Calculated properties

MS-PBEl gives ZnTi2La [#123] an average band velocity magnitude at EF of 2.782 10⁵ m/s.
HSEsol+SOC gives NiCu2W [#47] (remark: doubtful) an average band velocity magnitude at EF of 4.237 10⁵ m/s.
PBEsol gives MgLi [#187] (remark: doubtful) an average band velocity magnitude at EF of 8.326 10⁵ m/s.
r2SCAN gives CuRh3 [#123] (lattice fixed to that of Ag3Cu) (remark: doubtful) an average band velocity magnitude at EF of 3.290 10⁵ m/s.
r2SCAN predicts that ZnAgSr2 [#123] (remark: doubtful) has an average band velocity magnitude at EF of 4.459 10⁵ m/s.
LDA gives Cu3Ir [#187] (remark: doubtful) an average band velocity magnitude at EF of 5.118 10⁵ m/s.
OFR2 predicts that orthorhombic copper monotelluride has an average band velocity magnitude at EF of 7.139 10⁵ m/s.
r2SCAN gives In2AuAg [Fm-3m] (on the lattice of Mg2AuAg) (remark: doubtful) an average band velocity magnitude at EF of 10.94 10⁵ m/s.
SCAN+rVV10 predicts that BeCu2 [I4/mmm] (remark: doubtful) has an average band velocity magnitude at EF of 10.38 10⁵ m/s.
HSE06 gives Ag2InAu [#123] (remark: doubtful) an average band velocity magnitude at EF of 11.60 10⁵ m/s.
r2SCAN predicts that RuIr [#59] (remark: doubtful) has an average band velocity magnitude at EF of 6.057 10⁵ m/s.
WC predicts that ScLaYAg [P4mm] (remark: doubtful) has an average band velocity magnitude at EF of 2.604 10⁵ m/s.
BEEF-vdW predicts that Ba2CoGa [R3m] (remark: doubtful) has an average band velocity magnitude at EF of 1.981 10⁵ m/s.
LDA gives Cu2NiPt [P4/mmm] (on the lattice of Cu2NiCo) an average band velocity magnitude at EF of 2.876 10⁵ m/s and a maximum atom-resolved spin moment of 0.000 μ_B.
WC gives α-IrV [#65] (under uniaxial strain of -1.5% in the [100] direction) an average band velocity magnitude at EF of 2.745 10⁵ m/s.
HSE06 gives CuV [#123] an average band velocity magnitude at EF of 5.104 10⁵ m/s.
PBEsol gives TiS [P63/mmc] (-2.4% biaxial strain in the (10-10) plane, other dimensions held) an average band velocity magnitude at EF of 2.918 10⁵ m/s, a strain-induced change in total energy of 20.83 meV/atom and a mean in-plane stress σ∥ (positive = tensile) of -10.40 GPa.
HSE06 gives InAgPdNi [#47] (remark: doubtful) an average band velocity magnitude at EF of 6.169 10⁵ m/s.
r2SCAN gives MoNb [Fd-3m] (on the lattice of TaNb) (remark: doubtful) an average band velocity magnitude at EF of 6.330 10⁵ m/s.
SCAN+rVV10 gives MgWPt2 [P4/mmm] (remark: doubtful) an average band velocity magnitude at EF of 6.174 10⁵ m/s.
SCAN predicts that AlPt3 [#187] (lattice fixed to that of Au3Al) (remark: doubtful) has an average band velocity magnitude at EF of 4.519 10⁵ m/s.
r2SCAN predicts that ZnNiRuTi [#47] (lattice fixed to that of ScRuNiZn) has an average band velocity magnitude at EF of 3.346 10⁵ m/s, a maximum atom-resolved spin moment of 0.000 μ_B, a Drude plasma energy ħω_p averaged over directions of 2.448 eV and a mean ρ0 × λ over crystal directions of 35.18 10⁻¹⁶ Ω m².
HSE06 predicts that LaSr [#129] (remark: doubtful) has an average band velocity magnitude at EF of 2.211 10⁵ m/s.
SCAN gives L10 PtV an average band velocity magnitude at EF of 5.173 10⁵ m/s.
revTPSS predicts that trititanium aluminide [#221] (lattice fixed to that of Ti3In) (remark: doubtful) has an average band velocity magnitude at EF of 1.590 10⁵ m/s.
HISS predicts that AlZn3 [#187] (remark: doubtful) has an average band velocity magnitude at EF of 11.17 10⁵ m/s.
r2SCAN predicts that CaYAgZn [F-43m] (remark: doubtful) has an average band velocity magnitude at EF of 5.051 10⁵ m/s.
LDA gives AgB [#166] (remark: doubtful) an average band velocity magnitude at EF of 7.369 10⁵ m/s.
PBEsol predicts that SnHf3 [#221] has an average band velocity magnitude at EF of 3.107 10⁵ m/s.
PBEsol predicts that RuY2Ca [#123] (remark: doubtful) has an average band velocity magnitude at EF of 2.596 10⁵ m/s.
optPBE-vdW predicts that SnCuNb2 [#123] (remark: doubtful) has an average band velocity magnitude at EF of 4.836 10⁵ m/s.
PBEsol predicts that CuAgSr2 [#160] (remark: doubtful) has an average band velocity magnitude at EF of 4.497 10⁵ m/s, a bare c-axis plasma frequency ωp,c of 3.894 eV and a ρ × λ parallel to the c axis of 19.90 10⁻¹⁶ Ω m².